LiAgIn2Se4 (space group I-4) was studied in GGA-PBEsol (remark: without LO-TO splitting), where its ω_max(Γ) equals 334 cm-1.